First-principles data

At the HSE06 level, Ba4RhP (C2/m) (+1.6% biaxial strain parallel to (001)) shows a theoretical band gap Eg of 0.0 eV.
At the PBEsol level, 1T-palladium diselenide (+1% strain applied along the [1-100] axis) shows a R at 589 nm of 74.47 %, a refractive index n (λ = 589 nm) of 2.235, an Im(ñ) at 589 nm of 4.954, a refractive index n (λ = 193 nm) of 1.634 and an Im(ñ) at 193 nm of 1.063.
At the PBEsol level, UCoGa (P-62m) shows a cell volume per atom of 16 A^3/atom.
According to optPBE-vdW, Ti6Ga2C (Fm-3m) has a net magnetization of 0.2 μB per atom.
According to PBEsol, B6NP5 (Pmm2) (remark: doubtful) has a low-frequency dielectric constant of 11.
According to PBEsol, ZrAg5 (P4/mmm) has a R at 589 nm of 73.82 %, a refractive index n (λ = 589 nm) of 1.403, an Im(ñ) at 589 nm of 3.957 and an Im(ñ) at 193 nm of 1.522.
According to rVV10, Ba2HfO4 (I4/mmm) (+1% biaxial strain parallel to (110)) has a theoretical lowest direct band-gap energy E_dir of 3.488 eV.
According to HSE06, Sc6S2OSe6 (Imm2) has a density of 2.844 g/cc, a nearest-neighbor distance averaged over all atoms of 2.352 Å, a unit-cell edge length a of 12.12 Å, a b lattice parameter of 12.67 Å, a lattice parameter c of 6.263 Å and an average distance from the Sc site to the atoms in its nearest-neighbour shell of 2.462 Å.